Simulation summary

When the band of the symmetric Si-C stretch of CH3 bonded to Si (mixed with the symmetric Si-O stretch of O bonded to two Si; one mode per cell) at the reacting site before the step O-SiMe3* + ZrCp(NMe2)3 → O-Zr(C5H5)(NMe2)2* + SiMe3(NMe2) (earlier: SiMe3(NMe2) binds at O-H and loses NMe2 as HNMe2) on α-cristobalite SiO2(101) with 4.9 single silanols per nm² (1.6 nm² cell) is calculated with r²SCAN+rVV10, the average length of the stretching bonds is 1.860 Å and the Cartesian spring constant between the bonded atoms along the internuclear axis is 15.3 eV/Å².